Computed values

La-Sc-Ga compound LaSc2Ga2 (I4/mmm, #139), (100) slab, 6.6 Å slab
functional: r²SCAN
mean nearest-neighbour distance: 2.763 Å
film thickness t from the outermost nuclear positions: 4.468 Å
minimum interatomic distance: 2.457 Å

Mg-Y-Ag compound Mg5YAg6 (P2/m, #10), (001) slab, 14.2 Å slab
functional: r²SCAN
mean nearest-neighbour distance: 2.859 Å
film thickness t from the outermost nuclear positions: 12.01 Å
minimum interatomic distance: 2.779 Å

Rh-Ni-Al compound Rh2NiAl3 (P4/mmm, #123), (110) slab, 8.4 Å slab
functional: r²SCAN
mean nearest-neighbour distance: 2.485 Å
film thickness t from the outermost nuclear positions: 6.440 Å
minimum interatomic distance: 2.394 Å

iridium silicide (Ir2Si) (Pnma, #62), (010) slab, 6.0 Å slab
functional: r²SCAN
mean nearest-neighbour distance: 2.413 Å
film thickness t from the outermost nuclear positions: 4.042 Å
minimum interatomic distance: 2.374 Å

vanadium molybdenum carbide (VMoC) (P3m1, #156), (11-20) slab, 5.9 Å slab
functional: r²SCAN
mean nearest-neighbour distance: 1.995 Å
film thickness t from the outermost nuclear positions: 4.609 Å
minimum interatomic distance: 1.935 Å

tantalum manganese silicide (Ta2Mn3Si) (P6_3/mmc, #194), (10-10) slab, 8.3 Å slab
functional: GGA-PBEsol
mean nearest-neighbour distance: 2.454 Å
film thickness t from the outermost nuclear positions: 7.292 Å
minimum interatomic distance: 2.105 Å

Sc6CN2, (100)-oriented slab, thickness: approx. 14 Å, indexing: ordered cell, substitution: Al for outermost Sc
functional: GGA-PBEsol
mean nearest-neighbour distance: 2.057 Å
thickness d from the bottommost to the topmost atom: 10.86 Å
nearest-neighbour separation between a substitutional atom and the host film: 1.815 Å

Fe3Co (P4/nmm), (100) surface, 5.6 Å film
functional: r²SCAN
mean nearest-neighbour distance: 2.385 Å
film thickness t from the outermost nuclear positions: 4.197 Å
minimum interatomic distance: 2.358 Å